r²SCAN gives Ta4FeSi (P4/mcc) a formation enthalpy of -0.31 eV/atom.